Within DFT-r2SCAN, rhombohedral LaCe2Ir9 (R3m, No. 160) is found to have an energy of mixing from LaIr3 and CeIr3 in the R-3m structure of 7.175 meV/atom.